When CaLaFeO4 [C222_1] is calculated with r2SCAN+U, the computed band gap is 2.55 eV.
We ran HSE06 on Ti2I3Cl [Pmn2_1] and found that its computed band gap is 2.50 eV.
When ErAl3C3 [P6_3/mmc] is calculated with HSE06 (remark: 4f levels left out), the computed band gap is 0.62 eV.
When La2YP3 [P-3m1] is calculated with HSE06, the computed band gap is 0.00 eV.
When MgCdTe2 [Pmn2_1] is calculated with HSE06, the computed band gap is 2.35 eV.
We ran HSE06 on CaMnTi(PO4)3 [Cc] and found that its computed band gap is 2.56 eV.
When KEuP4O12 [P2_1] is calculated with HSE06, the computed band gap is 3.37 eV.
We ran r2SCAN+U+rVV10 on Fe2RhBr8 [Cm] and found that its computed band gap is 1.07 eV.
When Hg3TiO2F6 [R-3m] is calculated with HSE06, the computed band gap is 2.56 eV.
When CaHgGe [P6_3mc] is calculated with HSE06, the computed band gap is 0.00 eV.
We ran HSE06 on CoRh6Ir [P4/mmm] and found that its computed band gap is 0.00 eV.
When Ca2TaNbN4 [P2/m] is calculated with HSE06, the computed band gap is 0.00 eV.
We ran HSE06 on Ni2Ge [P-62m] and found that its computed band gap is 0.00 eV.
We ran HSE06 on Na3AmCl6 [R3] and found that its computed band gap is 3.09 eV.
We ran r²SCAN on La3CuAg2 [Cmmm] and found that its computed band gap is 0.00 eV.
When Mg2CrO4 [C2/c] is calculated with r2SCAN+U, the computed band gap is 0.65 eV.
We ran HSE06 on Ca5SnSe6 [C2/m] and found that its computed band gap is 2.54 eV.
When LaBi2Sb [P4/mmm] is calculated with r2SCAN+rVV10, the computed band gap is 0.00 eV.
When Mg2Ge [Pnma] is calculated with HSE06, the computed band gap is 0.00 eV. Experimentally, Mg2Ge (Fm-3m) has a band gap of 0.53 eV (300 K, indirect).
We ran HSE06 on KBe2ScF8 [C2/m] and found that its computed band gap is 8.43 eV.
When CsLi6BiO6 [R-3m] is calculated with HSE06, the computed band gap is 3.23 eV.
When CsTbZnTeSe2 [Cmcm] is calculated with HSE06 (remark: 4f levels left out), the computed band gap is 2.66 eV.
When La4NBr5 [C2/m] is calculated with HSE06, the computed band gap is 0.00 eV.
We ran r²SCAN on TiCrFe [Amm2] and found that its computed band gap is 0.00 eV.